[DFT-LDA] (100)-oriented YCoSn surface [Pnma], 7.2 Å film (remark: doubtful: it includes the strain energy of another functional's geometry): surface formation energy = 1.6 J/m^2